At the r2SCAN+rVV10 level, glassy In₀.₇Mg₀.₂Sn₀.₁O₁.₄₅ (remark: a learned potential made the glass) shows a density of 6.220 g/cm³, a Young's modulus of 110 GPa, a mean coordination of the cations of 5.43, a mean bond length of 2.123 Å and a formation energy of -1.95 eV/atom.